First-principles data

compound & space group & case & functional & remark & result \\
\hline
wurtzite aluminum nitride & - & Zn_{Al}-Zn_{Al} pair, charge 0, spin 1, about Cs symmetry & PBEsol on HSE06 geometries & not a gapped ground state in this method; sensitive to the k-mesh & net spin on all the Al atoms 0.05 electrons; net spin on all the N atoms 1.81 electrons; net spin on all the Zn atoms 0.14 electrons \\
loss of one H atom from adsorbed CHCHCC to the Al/Ru-terminated RuAl(110) surface, leaving CCHCC* and H* & - & - & r2SCAN+rVV10//rev-vdW-DF2 & not checked against measurements; the slab's lower magnetic state isn't used & reaction energy (each species adsorbed separately) -0.01 eV \\
α-cristobalite SiO2(101) surface with 4.9 single silanol groups/nm² & - & reaction O-SiH(NMe2)2* + Me2NNH2 → O-SiH(NMe2)(NHNMe2)* + HNMe2 (co-reactant's ligand exchange; following O-H* + SiH(NMe2)3 → O-SiH(NMe2)2* + HNMe2; the grafted Si is bonded to one O of the surface), 1.63 nm² cell & HSE06-D3(BJ)//r2SCAN+rVV10 & - & theoretical gap of the thin slab with its surface states (before the step) 5.27 eV; highest occupied level of the slab (before the step, relative to vacuum) -6.13 eV; lowest unoccupied level of the slab (before the step, relative to vacuum) -0.86 eV; theoretical gap of the thin slab with its surface states (after the step, with any gaseous product gone) 5.52 eV; highest occupied level of the slab (after the step, with any gaseous product gone, relative to vacuum) -6.42 eV; lowest unoccupied level of the slab (after the step, with any gaseous product gone, relative to vacuum) -0.90 eV \\
Ar at the coincidence interface of Mo(001) with TiN(001) & - & substituting on the most open Mo site, one solute atom per 0.79 nm², matched at 8:9 surface cells, rotated by 45°, TiN strained by -0.7% and -0.7% & DFT-r2SCAN & not checked against measurements; an idealized interface, with no sites tried inside the TiN & segregation energy from a substitutional site in bulk Mo (negative if bound) -2.80 eV \\
hydroxylated m-HfO2(-111) surface with terminal OH, bridging OH and H2O coverages of 2.3, 2.3 and 2.3 nm⁻² & - & C atom (in C5HF6O2; bonded to 3 F and C; one of 2 alike) of reacted hexafluoroacetylacetone (enol) (split into C5HF6O2 (on Hf) and H (on O)), coverage 0.76 per nm² & HSE06 ΔSCF on r2SCAN+rVV10 geometries & its lab check passed, but had no case like this; other products may be lower & core-level C 1s binding energy (from the vacuum level of the adsorbate-free surface, calibrated to one measured line) 297.67 eV \\
N_O with added F near the a-Al2O3/a-InGaZnO4 interface & - & 0.2 Å into the amorphous InGaZnO4 from interface 1 & DFT-HSE06 & one site in one model; its depth differs with its charge & largest Hirshfeld spin of one atom, on N (charge state +1) 0.53 μB \\
CH3C(CH2)(CH3)NH2* dissociation to CH3C(CH2)2NH2* + H* at the (111) surface of platinum & - & - & harmonic transition-state theory on RPBE//rev-vdW-DF2 & - & log10 of the forward rate constant in s⁻¹ (200 °C) 3.7; log10 of the forward rate constant in s⁻¹ (300 °C) 5.3; log10 of the forward rate constant in s⁻¹ (400 °C) 6.3; log10 of the backward rate constant in s⁻¹ (300 °C, per site at unit coverages) 4.4 \\
HfCl4·(CH3)3CNH2 adduct preceding gas-phase protolysis to Hf((CH3)3CNH)Cl3 and HCl & - & singlet & ωB97X-D3(BJ) & - & entropy at 298 K and 1 bar relative to the separated reactants -161.9 J/(mol K); total Hirshfeld charge on the first reactant's atoms -0.23 e \\
N2H4(ads) → 2 NH2(ads) on Mo(321) with 10.8 preadsorbed F atoms per nm² & - & 1.11 nm² cell & optB88-vdW//rev-vdW-DF2 & not checked against measurements; the layer rearranges into a higher form than its reference, and a lower one may exist & reaction energy (each species adsorbed separately) -1.97 eV \\
In2O3 (amorphous) & - & O atom (bonded to 3 In; 3.01 Å from the defect) at an O vacancy (charge +2; the missing O was bonded to 3 In; nearest metals In at 2.2 Å, In at 2.4 Å, In at 2.6 Å, In at 3.0 Å and In at 3.4 Å) & HSE06 on r2SCAN geometries & such values missed their lab check; a learned potential made the glass & quadrupole coupling C_Q of ¹⁷O 5.46 MHz \\
dissociation of adsorbed SiH3CH3 into adsorbed SiH2CH3 and H on Ni/Si-terminated NiSi(111) with 6.9 preadsorbed Cl atoms per nm² & - & 1.16 nm² cell & harmonic transition-state theory on RPBE//rev-vdW-DF2 & the layer rearranges into a higher form than its reference, and a lower one may exist; the saddle has no imaginary mode on a rigid slab; the surface itself rearranges & log10 of the backward rate constant in s⁻¹ (300 °C, per site at unit coverages) 8.7 \\
Si substituting for Cu at the Σ5 (310)[001] symmetric tilt grain boundary in θ-CuAl2 & - & 1.1 solute atoms per nm² & r2SCAN + Landauer transport & this method missed its lab check on pure metals' clean boundaries; may include another fault beside the boundary; the solute hardly binds there; the solute's site lies off the boundary plane; may not be converged & specific resistance added to the clean boundary's 0.067 fΩ m²; specific resistance 0.570 fΩ m²; mean electron reflection probability 34.5 %; Landauer conductance per area 0.6064 ×10¹⁵ S/m² \\
cubic zinc selenide & - & Vac_{Zn}-Vac_{Zn} pair, in its lowest form at each charge & DD-r2SCAN & the pair may not be bound; not checked against measurements & relaxation volume (charge -3, Fermi level at the valence band top) -19.2 Å³; relaxation volume (charge -3, Fermi level at the conduction band bottom) -52.9 Å³; slope of the formation energy with tensile biaxial strain in the (001) plane (charge -3, Fermi level at the valence band top, minimum over orientations) 60 meV/%; slope of the formation energy with tensile biaxial strain in the (001) plane (charge -3, Fermi level at the valence band top, maximum over orientations) 78 meV/%; slope of the formation energy with tensile strain under uniaxial stress along [110] (charge -3, Fermi level at the valence band top, minimum over orientations) 21 meV/%; slope of the formation energy with tensile strain under uniaxial stress along [110] (charge -3, Fermi level at the valence band top, maximum over orientations) 58 meV/% \\
Si-Ge bond oxidation by H2O2 + HCl in water (SiGe, cluster model SiH(GeH3)2-GeH3) & - & 3 further explicit waters, etchant at 1 mol/L, its parts already together, one-step oxidation & ωB97M-V/C-PCM//B3LYP-D4 & this method missed its lab check & Gibbs energy of the reactant complex relative to the separated reactants (25 °C) 43.2 kJ/mol; Gibbs energy of the transition state relative to the separated reactants (Si-O forms, Ge-O forms, Si-Ge breaks, O-O breaks and 2 H transfers, 25 °C) 151.2 kJ/mol; Gibbs energy of the product complex relative to the separated reactants (25 °C) -382.4 kJ/mol \\
osmium (Os) & P6_3/mmc & in tension along [2-1-10], other stresses relaxed & DFT-PBEsol & not checked against measurements & engineering tensile strain at the peak stress 12.5 % \\
initially bare Au(100), after adsorbing 0.7 S per nm² & - & 1.34 nm² cell & r2SCAN+rVV10 & from a provisional projection & mean ICOHP of the intact back bonds to Au before the modification (surface Au bonded to 1 S of the added atoms) -0.71 eV; mean ICOHP of the intact back bonds to Au after the modification (surface Au bonded to 1 S of the added atoms) -0.62 eV \\
hexagonal gallium nitride & - & N_{i}-Ge_{Ga} pair, charge +1, C1 but nearly Cs symmetry, local vibrational mode: the highest of 4, mainly a stretch of N-N & DFT-r2SCAN & - & share of the mode's kinetic energy (on the defect's N) 0.51; share of the mode's kinetic energy (on an N 1.34 Å from the defect's N) 0.49; angle of the motion from the c axis (for the defect's N) 50 degrees \\
(CH3)2NNH2 adsorbed on the MeCp-precovered Rh(111) surface (1.9 MeCp/nm²) & - & 1.57 nm² cell & RPBE//rev-vdW-DF2 & the same calculation in rev-vdW-DF2 missed its lab check on clean surfaces & adsorption energy (negative if bound) 0.18 eV \\
freestanding (001)-oriented film of GeO2 in the α-PbO2 structure (Pbcn, 6 cation layers thick) & - & indexed on a 4.3 × 5.3 × 4.8 Å cell, 2×1 cell, with 2 H2O taken up on each face per 46 Å² cell & one-shot HSE06 on r2SCAN+rVV10 orbitals and geometries & not checked against measurements; sensitive to the arrangement of H; the k-mesh can miss a band edge & ionisation energy (mean of both faces) 8.28 eV; electron affinity (mean of both faces) 4.47 eV; theoretical band gap (counting any surface states) 3.8 eV \\
gallium antimonide (GaSb) & F-43m & H interstitial at the Sb-core 30° Shockley partial dislocation, Burgers vector 1/6⟨112⟩, line along ⟨110⟩, glide plane (111), core structure: glide set, with its core atoms paired along the line, one defect per 17.3 Å of line & HSE06 on r2SCAN geometries & not checked against measurements; an electronic state is unsure & most stable charge state (at the core, Fermi level at mid-gap) -1 e; most stable charge state (in the bulk, Fermi level at mid-gap) 1 e; transition level above the bulk valence band (+1/-1, in the bulk) 0.49 eV \\
amorphous Si4O5N2 & - & reaction Si-N + H2 → Si-H + H-N of one molecule with one Si-N bond, at one 1.73 Å bond picked as typical, with the attacked Si bonded to 2 O and 2 N, and the leaving N to 3 Si at angles of 131° and 131° to the bond & r2SCAN+rVV10 & a learned potential made the glass & zero-point correction to the energy of the molecule beside the bond before it reacts (relative to the free gas and the empty glass) 0.07 eV \\
amorphous hydrogenated silicon with 10 at.% hydrogen content (simulated as H12Si108) & - & reaction Si-Si + CH3OH → Si-OCH3 + H-Si of one molecule with one Si-Si bond, at one 2.29 Å bond picked as typical, with the attacked Si bonded to 2 H and 2 Si, and the leaving Si to 4 Si at angles of 101°, 103° and 132° to the bond & rev-vdW-DF2 on r2SCAN+rVV10 geometries & the same calculation in r2SCAN+rVV10 missed its lab check on reaction energies; a learned potential made the glass; other bonds change too; some cells of the glass have a lower form; the attacked bond doesn't fully break & reaction energy (from the free gas and the empty glass, negative if favourable) 1.63 eV \\
InGaZnO4 (R3m) with Ta on 4% of the Ga sites (4.9×10²⁰ cm⁻³) & - & crystal with Ga and Zn in separate layers, periodic array of neutral dopants, at the undoped r2SCAN lattice, no spin-orbit coupling & DFT-r2SCAN & not checked against measurements & shift on doping of the lowest level into which the valence band edge splits -0.421 eV; spectral weight of the lowest level into which the valence band edge splits 8 %; shift on doping of the second-lowest level into which the valence band edge splits -0.003 eV; spectral weight of the second-lowest level into which the valence band edge splits 89 % \\
Si(100)-(2×1) with two H atoms per dimer, one at each end & - & surface Si atom (bonded to H and 2 Si, and to F of the adsorbate; 0.1 Å above the adsorbate-free surface's top heavy atom) beside adsorbed atomic F, coverage 0.85 per nm² & HSE06 ΔSCF on r2SCAN+rVV10 geometries & its lab check passed, but had no case like this; a bond of the surface opens & core-level Si 2p3/2 binding energy (from the vacuum level of the adsorbate-free surface, calibrated to one measured line) 105.29 eV; core-level Si 2p3/2 binding-energy shift (relative to the substrate's own line) 1.37 eV \\
bond scission in Ta(CH3)2(NH)Cl2* to give Ta(CH3)2Cl2* and NH* on the N-terminated ε-TaN(10-11) slab & - & - & harmonic transition-state theory on r2SCAN+rVV10//rev-vdW-DF2 & the same calculation in rev-vdW-DF2 missed its lab check on barriers; the barrier may be far too high, as the path may not begin at the reactant's lowest pose; only an estimate, as no saddle converged & log10 of the forward rate constant in s⁻¹ (200 °C) 6.2; log10 of the forward rate constant in s⁻¹ (300 °C) 7.6; log10 of the forward rate constant in s⁻¹ (400 °C) 8.6; log10 of the backward rate constant in s⁻¹ (300 °C, per site at unit coverages) 3.3 \\
amorphous In-Zn oxide (In:Zn = 5:1) & - & 12 Zn atoms, defect-free, quenched sample 6 & HSE06 on r2SCAN geometries & such values missed their lab check; a learned potential made the glass & mean size of the quadrupole coupling C_Q of ⁶⁷Zn (over all) 21.9 MHz; mean size of the quadrupole coupling C_Q of ⁶⁷Zn (over the 10 bonded to 4 O) 22.7 MHz \\
gas-phase dissociation WCl5(NHtBu) → WCl5 + NHtBu & - & - & r2SCAN-D4//ωB97X-D3(BJ) & not checked against measurements & bond dissociation energy at 0 K 2.25 eV \\
aqueous-phase scission of the zirconium–oxygen bond in Zr(OH)F2-OZr(OH)3 (a molecular model for ZrO2) by HF & - & 3 further explicit waters, etchant at 1 mol/L, a path on which the metal first binds the new group & B3LYP-D4/C-PCM & this method missed its lab check; the metal has fewer neighbors than in many solids, so may react far more easily than its film; the metal may hold too few waters; ωB97M-V's barriers on metals are below measured ones; forms with a further bridge, which can be much lower, were left out & Gibbs energy rise at 25 °C (between the two points that set ωB97M-V's barrier) 52.9 kJ/mol \\
aqueous reaction of HCl with TiF3-NHTi(OH)3 (a model cluster for the oxidised surface of titanium nitride) that breaks the Ti–N bond & - & 3 further explicit waters, etchant at 1 mol/L, its parts already together, a path on which the metal first binds the new group & r2SCAN-D4/SMD//B3LYP-D4 & this method missed its lab check; the change with temperature is unreliable; the metal has fewer neighbors than in many solids, so may react far more easily than its film; the metal may hold too few waters; ωB97M-V's barriers on metals are below measured ones; forms with a further bridge, which can be much lower, were left out & log10 of the Eyring rate per bond in s⁻¹ (80 °C, 1 mol/L of preassociated etchant) 7.6 \\
aqueous-phase scission of the hafnium–oxygen bond in Hf(OH)3-OHf(OH)3 (a molecular model for HfO2) by H3PO4 & - & 4 further explicit waters, etchant at 1 mol/L, a path on which the metal first binds the new group & r2SCAN-D4/SMD//B3LYP-D4 & this method missed its lab check; includes the metal's uptake of water; the metal may hold too few waters; forms with a further bridge, which can be much lower, were left out & Gibbs energy of the reactant complex relative to the separated reactants (25 °C) -144.6 kJ/mol; Gibbs energy of the first transition state relative to the separated reactants (Hf-O forms, 25 °C) -100.7 kJ/mol; Gibbs energy of the first intermediate relative to the separated reactants (with the bond whole and a new group other than water on the metal, 25 °C) -157.5 kJ/mol; Gibbs energy of the second intermediate relative to the separated reactants (with the bond whole and a new group other than water on the metal, 25 °C) -117.8 kJ/mol; Gibbs energy of the third transition state relative to the separated reactants (Hf-O breaks, 25 °C) -109.5 kJ/mol; Gibbs energy of the product complex relative to the separated reactants (25 °C) -138.6 kJ/mol \\
wurtzite AlN with 4.17% Ga and 4.17% Gd on the cation sublattice & - & stress-free, one quasi-random Al44Ga2Gd2N48 cell & DFT-HSE06 & this method missed its lab check; 4f levels left out & theoretical band gap (counting any defect levels) 5.2 eV \\
first transition state of Al-N bond breaking in the aqueous etching of AlN by HF (modeled with the AlCl2(H2O)-NHAl(OH)2(H2O) cluster) & - & 3 further explicit waters, etchant at 1 mol/L, a path on which the metal first binds the new group; at this point: Al-F forms and H transfer & B3LYP-D4/C-PCM & - & Al-N distance (bond to the leaving group) 1.924 Å; magnitude of the imaginary frequency 184 cm-1; Al-F distance (forming bond) 2.313 Å; angle between the forming bond and the bond to the leaving group 79 degrees \\